First-principles data

crystal, case, theory, remark, result
a-In-Ga-O (cation ratio In:Ga = 1:5), "O atom (bonded to 2 In and 1 Ga; 3.36 Å from the defect) at an O vacancy holding one H (charge +1; as H on metal; the missing O was bonded to 1 In and 2 Ga; nearest metals Ga at 1.7 Å, Ga at 1.8 Å, In at 2.6 Å, Ga at 3.3 Å and In at 3.7 Å)", HSE06 on r2SCAN geometries, such values missed their lab check; a learned potential made the glass, ¹⁷O quadrupolar coupling constant C_Q 5.58 MHz
a-In-Ga-O (cation ratio In:Ga = 1:2), "O atom (bonded to 2 In and 2 Ga; 2.80 Å from the defect) at an O vacancy (charge +2; the missing O was bonded to 2 In and 1 Ga; nearest metals Ga at 2.0 Å, In at 2.1 Å, In at 2.5 Å, In at 3.0 Å and In at 3.2 Å)", LAK on r2SCAN geometries, such values missed their lab check; a learned potential made the glass, ¹⁷O quadrupolar coupling constant C_Q -2.28 MHz
amorphous phase of In-Ga-Zn-O with 4:1:1 cation stoichiometry, "O atom (bonded to 3 In and 1 Ga; 3.53 Å from the defect) at an O vacancy (charge 0; the missing O was bonded to 3 In and 2 Zn; nearest metals In at 1.5 Å, In at 2.3 Å, In at 2.4 Å, Zn at 2.4 Å and Zn at 2.5 Å)", LAK on r2SCAN geometries, such values missed their lab check; a learned potential made the glass, ¹⁷O quadrupolar coupling constant C_Q -2.88 MHz
amorphous In-Ga-Zn oxide (In:Ga:Zn = 2:3:1), "O atom (bonded to 1 In, 1 Ga and 2 Zn at 1.85 to 2.19 Å), defect-free, quenched sample 3", r2SCAN meta-GGA, such values missed their lab check; a learned potential made the glass, ¹⁷O quadrupolar coupling constant C_Q -2.89 MHz; asymmetry ηQ of the quadrupole coupling tensor 0.51
a-Ga-Zn-O (cation ratio Ga:Zn = 1:1), "O atom (bonded to 2 Ga and 1 Zn; 2.76 Å from the defect) at an O vacancy with one H 2.8 Å away (charge -1; as H on metal; the missing O was bonded to 2 Ga and 1 Zn; the metals nearest to the vacant site are Ga at 1.5 Å, Zn at 1.9 Å, Ga at 2.1 Å, Zn at 3.3 Å and Ga at 3.4 Å)", LAK on r2SCAN geometries, such values missed their lab check; a learned potential made the glass; metals trap two of the electrons, ¹⁷O quadrupolar coupling constant C_Q 4.72 MHz
a-In-Zn-O (cation ratio In:Zn = 2:1), "O atom (bonded to 3 In; 2.56 Å from the defect) at an O vacancy with one H 3.1 Å away (charge -1; as H on metal; the missing O was bonded to 3 In; the metals nearest to the vacant site are In at 1.5 Å, In at 2.1 Å, In at 2.4 Å, Zn at 2.4 Å and In at 3.6 Å)", r2SCAN meta-GGA, "such values missed their lab check; a learned potential made the glass; it may ionize in a larger cell; metals trap two of the electrons, and in HSE06 such forms are almost never as stable as charge +1; includes a lasting rearrangement of the glass", ¹⁷O quadrupolar coupling constant C_Q 5.58 MHz; asymmetry ηQ of the quadrupole coupling tensor 0.39
amorphous phase of In-Ga-Zn-O with 2:1:3 cation stoichiometry, "O atom (bonded to 3 In and 1 Zn; 2.94 Å from the defect) at interstitial H (charge -1; as H on metal; nearest metals In at 1.8 Å, Zn at 2.4 Å, Zn at 2.5 Å, In at 2.8 Å and Zn at 3.0 Å)", r2SCAN meta-GGA, such values missed their lab check; a learned potential made the glass; usually not the lowest form at this charge, ¹⁷O quadrupolar coupling constant C_Q 3.28 MHz; asymmetry ηQ of the quadrupole coupling tensor 0.42
amorphous In-Ga-Zn oxide (In:Ga:Zn = 1:3:6), "O atom (bonded to 2 Ga and 1 Zn; 2.96 Å from the defect) at interstitial H (charge -1; as H on metal; nearest metals Zn at 1.6 Å, Zn at 1.8 Å, Zn at 2.6 Å, Ga at 2.9 Å and Ga at 3.4 Å)", LAK on r2SCAN geometries, "such values missed their lab check; a learned potential made the glass; usually not the lowest form at this charge; includes a lasting rearrangement of the glass; the sign means little, as η is near 1", ¹⁷O quadrupolar coupling constant C_Q 3.67 MHz
amorphous Ga2O3, "O atom (bonded to 3 Ga; 3.82 Å from the defect) at an O vacancy (charge +2; the missing O was bonded to 3 Ga; nearest metals Ga at 2.4 Å, Ga at 2.7 Å, Ga at 2.8 Å, Ga at 3.0 Å and Ga at 3.0 Å)", LAK on r2SCAN geometries, such values missed their lab check; a learned potential made the glass, ¹⁷O quadrupolar coupling constant C_Q 5.54 MHz
amorphous In-Ga-Zn oxide (In:Ga:Zn = 1:1:2), "O atom (bonded to 3 In and 1 Zn at 2.03 to 2.39 Å), defect-free, quenched sample 8", HSE06 on r2SCAN geometries, such values missed their lab check; a learned potential made the glass, ¹⁷O quadrupolar coupling constant C_Q 2.09 MHz
amorphous In-Ga-Zn oxide (In:Ga:Zn = 1:4:1), "O atom (bonded to 1 In, 1 Ga and 2 Zn; 3.37 Å from the defect) at an O vacancy (charge +2; the missing O was bonded to 2 Ga and 1 Zn; nearest metals Ga at 1.9 Å, Zn at 2.1 Å, Ga at 2.6 Å, Ga at 3.4 Å and Ga at 3.4 Å)", HSE06 on r2SCAN geometries, such values missed their lab check; a learned potential made the glass; includes a lasting rearrangement of the glass, ¹⁷O quadrupolar coupling constant C_Q 5.41 MHz
a-Ga-Zn-O (cation ratio Ga:Zn = 1:5), "O atom (neighbours Ga at 1.81 Å (which has 3 O), Zn at 1.93 Å (4 O), Zn at 1.98 Å (4 O); 2.87 Å from the defect) at an O vacancy holding one H (charge +1; as H on metal; the missing O was bonded to 1 Ga and 3 Zn; nearest metals Zn at 1.9 Å, Ga at 2.0 Å, Zn at 2.0 Å, Zn at 2.4 Å and Zn at 3.1 Å)", r2SCAN meta-GGA, such values missed their lab check; a learned potential made the glass, ¹⁷O quadrupolar coupling constant C_Q 5.08 MHz; asymmetry ηQ of the quadrupole coupling tensor 0.13